NbInO₄ (#30), (001) plane strained biaxially by -1.2% by r2SCAN → maximum first-shell bond length around oxygen 2.198 angstrom, lattice strain Δd/d0 of the (001) planes 1.351 %
Mg3V2O8 (Cmce) by r2SCAN → maximum first-shell bond length around oxygen 1.793 angstrom
polar orthorhombic HfO₂ (#29) by r2SCAN → maximum first-shell bond length around oxygen 2.244 angstrom
Sr₂LiNa₃O₄ (#8), (100) plane strained biaxially by -2% by r2SCAN → maximum first-shell bond length around oxygen 2.635 angstrom, lattice strain Δd/d0 of the (100) planes 1.801 %
wolframite-type NbScO₄ (#13), +1% uniaxial strain parallel to [001] by r2SCAN → maximum first-shell bond length around oxygen 2.190 angstrom, average transverse strain -0.300 %
TeO₂ (#5), at 4.5 gigapascals by PBEsol → maximum first-shell bond length around oxygen 2.002 angstrom, volumetric change -9.582 %
columbite-type SnO₂, (001) plane strained biaxially by +2.4% by r2SCAN → maximum first-shell bond length around oxygen 2.146 angstrom, lattice strain Δd/d0 of the (001) planes -1.955 %
GeO (Imm2), at 4 GPa by r2SCAN+rVV10 → maximum first-shell bond length around oxygen 1.952 angstrom, volumetric change -18.32 %